crystal, symmetry, system, functional, remark, result
Cd3MgS3Se, Amm2, -, HSE06 hybrid DFT, -, theoretical direct band gap 2.229 eV; mh* (harmonic average over directions) 0.407 mₑ; median optical transition energy 6.818 eV
Zn2SnO4 (zinc orthostannate), C2/m, -, HSE06 hybrid DFT, -, theoretical direct band gap 3.020 eV
C12H10Br2CdN2O4, P-1, on the lattice of C12H10Cl2CdN2O4, DD-RSH-CAM, -, theoretical direct band gap 5.133 eV
marcasite iron(II) disulfide, -, -1.2% uniaxial strain along [010], HSE06 hybrid DFT, -, theoretical direct band gap 2.795 eV
Mg2HgZnS4, R3m, -, EV93, -, theoretical direct band gap 1.666 eV
ScInPbCl6, P312, +1% uniaxial strain along [0001], Hartree-Fock, -, theoretical direct band gap 10.17 eV
C10H5F5Fe, P21/m, at 3 GPa, DFT-LDA, -, theoretical direct band gap 2.714 eV
K2Au2ZrTe4, C222, -, HSE06 hybrid DFT, -, theoretical direct band gap 1.521 eV; median optical transition energy 4.280 eV
MgNa2SnSe4, I-4, -, HSE06 hybrid DFT, doubtful: it relaxed to a cell whose proportions differ from the given one's by over 8%, theoretical direct band gap 2.767 eV; mh* (harmonic average over directions) 0.647 mₑ; GH 8.20 GPa; aggregate Young's modulus Y (VRH) 22.20 GPa; elastic tensor component C11 46.86 GPa; elastic tensor component C12 22.15 GPa
chalcopyrite BeCN2, -, -, HSE06 hybrid DFT, -, theoretical direct band gap 5.203 eV; GH 318.2 GPa; aggregate Young's modulus Y (VRH) 731.0 GPa; elastic tensor component C11 685.9 GPa; elastic tensor component C12 114.2 GPa; elastic tensor component C13 226.8 GPa
Na2AgTlF6, R3, at 2.5 GPa, DD-RSH-CAM, -, theoretical direct band gap 5.814 eV
C6H8N10O10, P-1, -, rVV10, doubtful: the cell isn't fully relaxed, theoretical direct band gap 2.227 eV